First-principles data

aqueous conversion of [Ce(C10H12N2O8)(H2O)2]⁻ (distorted dodecahedral, doublet, ligand bound by 2 amine N and 4 carboxyl O) to [Ce(C10H12N2O8)(H2O)]⁻ (pentagonal bipyramidal, doublet, ligand bound by 2 amine N and 4 carboxyl O), balanced by liquid water; ligand, in any protonation state: ethylenediaminetetraacetate by ωB97M-V/SMD//B3LYP-D4 with no outer waters (remark: not checked against measurements) => standard Gibbs energy change at 25 °C 2.9 kJ/mol
the aqueous conversion of [Ti(C5H7O2)(OH)3(H2O)] (distorted octahedral, singlet, ligand bound by 2 carbonyl O) to [TiO(C5H7O2)(OH)(H2O)] (square pyramidal, singlet, ligand bound by 2 carbonyl O), balanced by liquid water; ligand, in any protonation state: acetylacetonate by LC-ωPBE-D3(BJ)/SMD//B3LYP-D4 with no outer waters (remark: not checked against measurements) => standard Gibbs energy change at 25 °C 2.3 kJ/mol
reaction [InCl(OH)(H$_{2}$O)$_{4}$]⁺ (octahedral, singlet) → [InCl(OH)(H$_{2}$O)$_{3}$]⁺ (trigonal bipyramidal, singlet) in water, stoichiometry completed with H₂O(l) by r2SCAN-D4/SMD//B3LYP-D4 with no outer waters (remark: not checked against measurements) => standard Gibbs energy change at 25 °C 14.1 kJ/mol
aqueous conversion of [BaF(H2O)7]⁺ (distorted dodecahedral, singlet) to [BaF(H2O)6]⁺ (capped trigonal prismatic, singlet), stoichiometry completed with H₂O(l) by r2SCAN-D4/SMD//B3LYP-D4 with no outer waters (remark: not checked against measurements) => standard Gibbs energy change at 25 °C 17.5 kJ/mol
the aqueous conversion of [Cu(C6H5N3)(H2O)2]⁺ (trigonal planar, singlet, ligand bound by 1 ring N, protonated at ring N) to [Cu(C6H5N3)(H2O)3]⁺ (tetrahedral, singlet, ligand bound by 1 ring N, protonated at ring N), balanced by liquid water; ligand, in any protonation state: benzotriazole by ωB97M-V/SMD//B3LYP-D4 with 12 explicit outer waters and a learned potential's vibrations (remark: not checked against measurements; unsure by about 10 kJ/mol) => standard Gibbs energy change at 25 °C 5.0 kJ/mol
the aqueous conversion of [Ta(O2)2(OH)2(H2O)]⁻ (distorted pentagonal bipyramidal, singlet, ligand bound by 4 O) to [Ta(O2)2(OH)2(H2O)2]⁻ (dodecahedral, singlet, ligand bound by 4 O), balanced by liquid water; ligand, in any protonation state: peroxide by ωB97M-V/SMD//B3LYP-D4 with no outer waters (remark: not checked against measurements) => standard Gibbs energy change at 25 °C 23.4 kJ/mol
the aqueous conversion of [TeO2(OH)]⁻ (trigonal pyramidal, singlet) to [TeO(OH)3]⁻ (seesaw, singlet), balanced by liquid water by ωB97M-V/SMD//B3LYP-D4 with no outer waters (remark: not checked against measurements) => standard Gibbs energy change at 25 °C 12.0 kJ/mol
reaction [MgCl(H$_{2}$O)$_{5}$]⁺ (octahedral, singlet) → [MgCl(H$_{2}$O)$_{4}$]⁺ (trigonal bipyramidal, singlet) in water, stoichiometry completed with H₂O(l) by PBE0-D3(BJ)/SMD//B3LYP-D4 with no outer waters (remark: not checked against measurements) => standard Gibbs energy change at 25 °C 11.3 kJ/mol
aqueous conversion of [WF6(H2O)] (capped trigonal prismatic, singlet) to [WF6(H2O)2] (dodecahedral, singlet), stoichiometry completed with H₂O(l) by LC-ωPBE-D3(BJ)/SMD//B3LYP-D4 with no outer waters (remark: not checked against measurements) => standard Gibbs energy change at 25 °C 22.2 kJ/mol
aqueous conversion of [Ca(C2H6O7P2)(H2O)5] (capped trigonal prismatic, singlet, ligand bound by 2 phosphoryl O, protonated at alcohol O and phosphoryl O ×2) to [Ca(C2H6O7P2)(H2O)6] (dodecahedral, singlet, ligand bound by 2 phosphoryl O, protonated at alcohol O and phosphoryl O ×2), balanced by liquid water; ligand, in any protonation state: 1-hydroxyethane-1,1-diphosphonate by ωB97M-V/SMD//B3LYP-D4 with 12 explicit outer waters and a learned potential's vibrations (remark: not checked against measurements; unsure by about 10 kJ/mol) => standard Gibbs energy change at 25 °C 14.0 kJ/mol
the aqueous conversion of [MoO2(C4H5O6)(OH)(H2O)] (distorted octahedral, singlet, ligand bound by 1 alcohol OH and 1 carboxyl O, protonated at alcohol O, carboxyl O and coordinated alcohol O) to [MoO2(C4H5O6)(OH)] (octahedral, singlet, ligand bound by 1 alcohol O and 2 carboxyl O, protonated at alcohol O and carboxyl O ×2), balanced by liquid water; ligand, in any protonation state: L-tartrate by ωB97M-V/SMD//B3LYP-D4 with no outer waters (remark: not checked against measurements) => standard Gibbs energy change at 25 °C 13.8 kJ/mol
aqueous conversion of [FeF3(H2O)2]⁻ (trigonal bipyramidal, quintet) to [FeF3(H2O)3]⁻ (octahedral, quintet), stoichiometry completed with H₂O(l) by PBE0-D3(BJ)/SMD//B3LYP-D4 with no outer waters (remark: not checked against measurements) => standard Gibbs energy change at 25 °C 21.7 kJ/mol
the aqueous conversion of [Ta(H2NSO3)(OH)4(H2O)] (distorted octahedral, singlet, ligand bound by 1 sulfuryl O) to [Ta(H2NSO3)(OH)4] (octahedral, singlet, ligand bound by 1 amide N and 1 sulfuryl O), balanced by liquid water; ligand, in any protonation state: sulfamate by LC-ωPBE-D3(BJ)/SMD//B3LYP-D4 with no outer waters (remark: not checked against measurements) => standard Gibbs energy change at 25 °C 13.0 kJ/mol
the aqueous conversion of [Co(SO3)(H2O)5] (octahedral, quartet, ligand bound by 1 O) to [Co(SO3)(H2O)4] (octahedral, quartet, ligand bound by 2 O), balanced by liquid water; ligand, in any protonation state: sulfite by ωB97M-V/SMD//B3LYP-D4 with no outer waters (remark: not checked against measurements) => standard Gibbs energy change at 25 °C -0.5 kJ/mol
aqueous conversion of [InF(H2O)5]²⁺ (octahedral, singlet) to [InF(H2O)7]²⁺ (dodecahedral, singlet), stoichiometry completed with H₂O(l) by LC-ωPBE-D3(BJ)/SMD//B3LYP-D4 with no outer waters (remark: not checked against measurements) => standard Gibbs energy change at 25 °C 49.9 kJ/mol
the aqueous conversion of [RuF3(OH)2(H2O)]²⁻ (octahedral, doublet) to [RuF3(OH)2]²⁻ (square pyramidal, quartet), balanced by liquid water by PBE0-D3(BJ)/SMD//B3LYP-D4 with no outer waters (remark: not checked against measurements) => standard Gibbs energy change at 25 °C 19.9 kJ/mol
aqueous conversion of [Ce(NO3)(OH)(H2O)6]⁺ (distorted tricapped trigonal prismatic, doublet, ligand bound by 2 O) to [Ce(NO3)(OH)(H2O)5]⁺ (dodecahedral, doublet, ligand bound by 2 O), balanced by liquid water; ligand, in any protonation state: nitrate by PBE0-D3(BJ)/SMD//B3LYP-D4 with no outer waters (remark: not checked against measurements) => standard Gibbs energy change at 25 °C 3.4 kJ/mol
aqueous conversion of [TeO2(OH)]⁻ (trigonal pyramidal, singlet) to [Te(OH)5]⁻ (square pyramidal, singlet), stoichiometry completed with H₂O(l) by PBE0-D3(BJ)/SMD//B3LYP-D4 with no outer waters (remark: not checked against measurements) => standard Gibbs energy change at 25 °C 40.7 kJ/mol
aqueous conversion of [Sn(HO2)2(OH)2(H2O)2] (octahedral, singlet, ligand bound by 2 O, protonated at O ×2) to [Sn(HO2)2(OH)2(H2O)] (trigonal bipyramidal, singlet, ligand bound by 2 O, protonated at O ×2), balanced by liquid water; ligand, in any protonation state: peroxide by ωB97M-V/SMD//B3LYP-D4 with no outer waters (remark: not checked against measurements) => standard Gibbs energy change at 25 °C 17.7 kJ/mol
aqueous conversion of [Cu(C4H3O6)(H2O)3]⁻ (square pyramidal, doublet, ligand bound by 1 alcohol O and 1 carboxyl O, protonated at alcohol O) to [Cu(C4H4O6)(OH)(H2O)]⁻ (square pyramidal, doublet, ligand bound by 1 alcohol OH and 2 carboxyl O, protonated at alcohol O and coordinated alcohol O), balanced by liquid water; ligand, in any protonation state: L-tartrate by r2SCAN-D4/SMD//B3LYP-D4 with no outer waters (remark: not checked against measurements) => standard Gibbs energy change at 25 °C 2.1 kJ/mol
aqueous conversion of [TiCl(H2O)5]³⁺ (octahedral, singlet) to [TiCl(H2O)6]³⁺ (pentagonal bipyramidal, singlet), stoichiometry completed with H₂O(l) by r2SCAN-D4/SMD//B3LYP-D4 with no outer waters (remark: not checked against measurements) => standard Gibbs energy change at 25 °C -2.0 kJ/mol
aqueous conversion of [La(HPO4)(H2O)7]⁺ (square antiprismatic, singlet, ligand bound by 1 phosphoryl O, protonated at phosphoryl O) to [La(HPO4)(H2O)7]⁺ (capped square antiprismatic, singlet, ligand bound by 2 phosphoryl O, protonated at phosphoryl O), ligand, in any protonation state: phosphate by ωB97M-V/SMD//B3LYP-D4 with 12 explicit outer waters and a learned potential's vibrations (remark: not checked against measurements; unsure by about 10 kJ/mol) => standard Gibbs energy change at 25 °C 15.0 kJ/mol
aqueous conversion of [MoO2(O2)(H2O)2] (trigonal prismatic, singlet, ligand bound by 2 O) to [MoO(O2)(OH)2(H2O)2] (pentagonal bipyramidal, singlet, ligand bound by 2 O), balanced by liquid water; ligand, in any protonation state: peroxide by ωB97M-V/SMD//B3LYP-D4 with 12 explicit outer waters and a learned potential's vibrations (remark: not checked against measurements; unsure by about 10 kJ/mol) => standard Gibbs energy change at 25 °C 25.0 kJ/mol
aqueous conversion of [Mn(C2H2N3)(H2O)5]⁺ (octahedral, sextet, ligand bound by 1 ring N) to [Mn(C2H2N3)(H2O)4]⁺ (trigonal bipyramidal, sextet, ligand bound by 1 ring N), balanced by liquid water; ligand, in any protonation state: 1,2,4-triazole by ωB97M-V/SMD//B3LYP-D4 with no outer waters (remark: not checked against measurements) => standard Gibbs energy change at 25 °C 12.2 kJ/mol